DFT results

PBEsol+SOC predicts that L12 TaRh3 [Pm-3m] has a highest phonon energy of 33 meV.